Simulation summary

1. MgCu$_5$S$_5$Se (P3m1), (0001) plane strained biaxially by -0.75%: PBEsol V/N 18.0 Å3/atom